First-principles data

At the LAK on r2SCAN geometries level, a Zn atom (bonded to 3 O; to 4 O without the defect; 2.29 Å from the defect) at an O vacancy holding two H (charge +2; as one H on metal and a hydroxyl; the missing O was bonded to 1 Ga and 3 Zn; nearest metals Ga at 1.8 Å, Zn at 2.1 Å, Zn at 2.3 Å, Zn at 2.8 Å and Zn at 3.3 Å) in amorphous In-Ga-Zn-O (In:Ga:Zn = 1:3:6) (remark: such values missed their lab check; a learned potential made the glass; the structure isn't a minimum in HSE06) shows a quadrupole coupling C_Q of ⁶⁷Zn of 54.3 MHz.
At the r2SCAN-D4/SMD//B3LYP-D4 level, Si-Si bond cleavage in SiH2(SiH3)-SiH3 (a cluster model of silicon) by H2F3⁻ in aqueous solution (extra explicit waters: 3, etchant: 1 M, mechanism: associative) (remark: this method missed its lab check) shows a Gibbs energy of the reactant complex relative to the separated reactants (25 °C) of 28.8 kJ/mol, a Gibbs energy of the first transition state relative to the separated reactants (Si-F forms and 2 H transfers, 25 °C) of 66.5 kJ/mol, a Gibbs energy of the intermediate relative to the separated reactants (adduct, 25 °C) of 62.2 kJ/mol, a Gibbs energy of the second transition state relative to the separated reactants (Si-Si breaks and 2 H transfers, 25 °C) of 97.1 kJ/mol and a Gibbs energy of the product complex relative to the separated reactants (25 °C) of -46.3 kJ/mol.
At the HSE06//r2SCAN+rVV10 level, the clean p(2×2)-reconstructed Si(100) surface with asymmetric (buckled) dimers after uptake of 13.5 Br atoms/nm² (surface area of 1.18 nm² per cell) (remark: a rebuilt layer, which a real surface needn't reach; r2SCAN+rVV10 missed its lab check on level shifts) shows a shift of the vacuum level from the unmodified surface (against the potential deep in the slab) of 0.64 eV.
According to DD-r2SCAN, a vacancy of O next to a vacancy of O in wurtzite ZnO (space group P63mc) (net spin 0 μB at charge +2 and 1 μB at charge +1) (remark: one charge is never the lowest (negative U)) has a mass-weighted displacement ΔQ between the charge states (+2/+1) of 6.12 amu^½ Å and a largest displacement of an atom between the charge states (+2/+1) of 0.43 Å.